{"compound": "α-cristobalite SiO2(101) with 4.9 single silanols per nm²", "system": "etch step (*CH2)SiF(CH3)2 + HCl(g) → *CH3 + SiClF(CH3)2(g) (HCl breaking the last Si-C back bond), 1.63 nm² cell", "method": "HSE06-D3(BJ)//r²SCAN+rVV10 with a CCSD(T) cluster correction", "remark": "r2SCAN+rVV10 missed its lab check on barriers", "activation barrier (from the adsorbed state) [eV]": 2.06, "transition-state energy (relative to the separated reactants) [eV]": 1.66, "reverse barrier (from the adsorbed products) [eV]": 2.69}
{"compound": "β-PbF2(111)", "system": "ligand transfer F* + AlCl(CH3)2 → Cl* + AlF(CH3)2, which hands Cl to a top Pb atom (originally bonded to 7 F), 1.35 nm² cell", "method": "r²SCAN+rVV10", "remark": "this method missed its lab check on barriers; may include a rearrangement of the surface; no saddle was found; the barrier may be largely the molecule's release from another site", "activation barrier (from the adsorbed state) [eV]": 1.67}
{"compound": "Ge(100)-(2×1), with one I on each dimer atom", "system": "etch step Cl2(g) → Cl (on a further I) + Cl (on the site's own Ge), with none of the surface's bonds parted, and I-I formed (the first reaction of Cl2 near the Ge-Ge dimer bond of (*Ge)2(*GeI)GeI), 1.28 nm² cell", "method": "rev-vdW-DF2//r²SCAN+rVV10", "remark": "r2SCAN+rVV10 missed its lab check on barriers; a lower path may exist; another bond may react more easily", "activation barrier (from the adsorbed state) [eV]": 0.79, "transition-state energy (relative to the separated reactants) [eV]": 0.51, "reverse barrier [eV]": 0.48, "overall barrier (largest rise from any state to a later one) [eV]": 0.79}
{"compound": "NH2/NH-terminated β-Si3N4(0001) (6.0 and 6.0 nm⁻², respectively)", "system": "reaction N-H* + Ta(NtBu)(NMe2)3 → N-Ta(NtBu)(NMe2)2* + HNMe2 (first ligand exchange), 1.50 nm² supercell", "method": "RPBE//r²SCAN+rVV10", "remark": "r2SCAN+rVV10 missed its lab check on barriers", "activation barrier (from the adsorbed state) [eV]": 1.78, "transition-state energy (relative to the separated reactants) [eV]": 2.32, "reverse barrier (from the adsorbed products) [eV]": 0.54, "overall barrier (largest rise from any state to a later one, desorption included) [eV]": 2.32}
{"compound": "Cl/Ge(001)-(2×1), Cl-covered everywhere but the reaction site", "system": "reaction F* + H* → HF(g) (recombinative desorption) at the two atoms of one dimer (Ge-F and Sn-H), 2.56 nm² surface cell", "method": "rev-vdW-DF2//r²SCAN+rVV10", "remark": "r2SCAN+rVV10 missed its lab check on barriers", "activation barrier [eV]": 1.38, "reverse barrier (from the adsorbed products) [eV]": 1.21}
{"compound": "amorphous La2Si2O7", "system": "reaction Si-O + H2S → Si-SH + H-O of one molecule with one Si-O bond, at one 1.61 Å bond picked for a low transition state, with the attacked Si bonded to 4 O, and the leaving O to 1 Si and 2 La at angles of 99° and 109° to the bond", "method": "r²SCAN on r²SCAN+rVV10 geometries", "remark": "barely checked against measurements; a learned potential made the glass; other bonds change too; probably about 0.2 eV too low, to judge by coupled cluster on molecules; the search is unsure in glasses with a metal; includes the molecule's move from another atom, where it may react more easily; the attacked bond doesn't fully break", "activation barrier (from the molecule's lowest state beside the bond) [eV]": 0.51}
{"compound": "α-Al2O3(0001) bearing 15.3 bridging OH per nm² (hydroxylated)", "system": "reaction O-H* + O-Zr(NEtMe)3* → (O)2Zr(NEtMe)2* + HNEtMe (later ligand exchange; following O-H* + Zr(NEtMe)4 → O-Zr(NEtMe)3* + HNEtMe; the grafted Zr is bonded to one O and two OH of the surface), 1.37 nm² supercell", "method": "RPBE//r²SCAN+rVV10", "remark": "r2SCAN+rVV10 missed its lab check on barriers", "activation barrier [eV]": 0.13, "reverse barrier (from the adsorbed products) [eV]": 0.37}
{"compound": "hydroxylated anatase TiO2(001) (4.7 terminal OH nm⁻²)", "system": "reaction OH* + H2S → SH* + H2O (surface group's replacement), 1.28 nm² surface cell", "method": "r²SCAN+rVV10", "remark": "not checked against measurements", "activation barrier (from the adsorbed state) [eV]": 0.70, "transition-state energy (relative to the separated reactants) [eV]": 0.24, "reverse barrier (from the adsorbed products) [eV]": 0.27, "overall barrier (largest rise from any state to a later one, desorption included) [eV]": 1.08}
{"compound": "otherwise clean Si0.5Ge0.5(001)-2×1, strained to the lattice of Si (−2.0%)", "system": "reaction Al(CH3)2* → AlCH3* + CH3* (decomposition of an adsorbed fragment; the group's CH3 moves to a surface Si atom that is three or more bonds from its site, and its Al atom bonds to a surface Si atom that is two bonds from its site) at the two atoms of one dimer (Si-Al(CH3)2 and Si-CH3), 2.36 nm² cell", "method": "r²SCAN+rVV10", "remark": "this method missed its lab check on barriers; a state with two lone dangling bonds may have a lower, spin-polarized form; one random arrangement of the alloy; the surface rearranged as it relaxed", "activation barrier (from the start of the path) [eV]": 0.45, "reverse barrier [eV]": 1.30}
{"compound": "otherwise unpassivated InP(110) surface", "system": "reaction AsH2C(CH3)3(g) + Cl* → AsHC(CH3)3* + HCl(g) (exchange with a surface group; the molecule's H atom bonds to the surface group's Cl atom, and the rest of the molecule stays on the surface) at a surface In atom, neighbouring P site occupied by H, cell area 1.47 nm²", "method": "r²SCAN+rVV10", "remark": "not checked against measurements; no saddle was found", "activation barrier (from the adsorbed state) [eV]": 1.75}
{"compound": "Si(111), with one Br on each top Si atom", "system": "etch step (*Si)3SiBr + HCl(g) → (*Si)2SiBrCl + *SiH (HCl breaking the Si-Si back bond), 1.15 nm² cell", "method": "RPBE//r²SCAN+rVV10", "remark": "r2SCAN+rVV10 missed its lab check on barriers", "activation barrier (from the adsorbed state) [eV]": 4.23, "transition-state energy (relative to the separated reactants) [eV]": 4.27, "reverse barrier [eV]": 1.45, "overall barrier (largest rise from any state to a later one) [eV]": 4.27}
{"compound": "unpassivated MgO(100) surface", "system": "ligand transfer O* + TaF5 → O-TaF4* + F*, which hands F to a top Mg atom (originally bonded to 5 O), 1.41 nm² surface cell", "method": "HSE06-D3(BJ)//r²SCAN+rVV10", "remark": "not checked against measurements; a higher saddle may lie on the way; a lower path may exist; the saddle may be that of another motion", "activation barrier (from the adsorbed state) [eV]": 2.74, "transition-state energy (relative to the separated reactants) [eV]": -0.72, "reverse barrier [eV]": 0.10}
{"compound": "otherwise H-covered 4H-SiC(0001)", "system": "reaction PH3(g) → PH2* + H* (dissociative adsorption) at two neighbouring top atoms (bare Si and bare Si), 0.98 nm² cell", "method": "ωB97M-V//r²SCAN+rVV10", "remark": "r2SCAN+rVV10 missed its lab check on barriers; a spin crossing wasn't calculated", "activation barrier (from the adsorbed state) [eV]": 0.10, "reverse barrier [eV]": 2.52}
{"compound": "monoclinic HfO2(-111) hydroxylated to 2.3 terminal OH/nm² and 2.3 bridging OH/nm²", "system": "reaction O-H* + AlHMe2 → O-AlMe2* + H2 (first ligand exchange), 1.31 nm² supercell", "method": "HSE06-D3(BJ)//r²SCAN+rVV10", "remark": "r2SCAN+rVV10 missed its lab check on barriers", "activation barrier (from the adsorbed state) [eV]": 0.97, "transition-state energy (relative to the separated reactants) [eV]": -1.85, "reverse barrier (from the adsorbed products) [eV]": 1.35}
{"compound": "Ta(110) bearing 0.8 terrace Cl per nm²", "system": "etch step *TaO + *Cl → TaOCl(g) (the Ta is an adatom, and takes Cl from the terrace), 1.23 nm² surface cell", "method": "RPBE//r²SCAN+rVV10", "remark": "not checked against measurements", "activation barrier (from the start of the path) [eV]": 0.31, "reverse barrier (from the adsorbed products) [eV]": 0.25}
{"compound": "Ru(0001)-(2×2)-O surface (0.25 ML, hcp sites)", "system": "reaction InMe3 → InMe2* + Me* (dissociative adsorption), 1.01 nm² surface cell", "method": "RPBE//r²SCAN+rVV10", "remark": "r2SCAN+rVV10 missed its lab check on barriers; a barrierless path may exist; a higher saddle may lie on the way; the saddle covers only a later part of the step; the saddle may be that of another motion", "activation barrier (from the start of the path) [eV]": -0.06, "transition-state energy (relative to the separated reactants) [eV]": 0.16, "overall barrier (largest rise from any state to a later one) [eV]": 0.44}